Calculated properties

1. CdPt3O4 (Pm-3n): DFT (PBEsol) mass density 13.12 g/cm3, ΔE vs. competing phases 159 meV per atom, N(E_F) 0.17 per eV per atom